{"formula": "PtSi₂O₆", "sg": "P3̄, no. 147", "xc": "DFT (r2SCAN)", "magnetization M [μB per atom]": 0.00}
{"formula": "VRhS₃", "sg": "P2₁/c, no. 14", "xc": "r2SCAN+rVV10", "E_form [eV/atom]": -0.90}
{"formula": "Sn₂GeO₄", "sg": "Pc, no. 7", "xc": "r2SCAN+rVV10", "ρ_calc [g/cm^3]": 5.59, "energy above the convex hull of competing phases [meV atom⁻¹]": 320, "atomisation energy per atom [eV/atom]": 4.55}
{"formula": "HfWO4", "sg": "P-1", "xc": "r2SCAN+U", "K0 [GPa]": 112}
{"formula": "Cu₃AsTe₄", "sg": "I4̄2m, no. 121", "case": "(102) surface", "xc": "r2SCAN+rVV10", "surface energy [J/m2]": 0.44}
{"formula": "Ca₅P₃", "sg": "Pnma, no. 62", "case": "(001) surface", "xc": "r2SCAN+rVV10", "surface energy [J/m2]": 0.74}
{"formula": "Zn₃Mg₅CaP₆", "sg": "P31m, no. 157", "case": "(21̄1̄2) surface", "xc": "DFT (r2SCAN)", "surface energy [J/m2]": 0.76}
{"formula": "Ti₂GaSiN₅", "sg": "P2₁/m, no. 11", "xc": "DFT (r2SCAN)", "cell volume per atom [Å³/atom]": 10.5}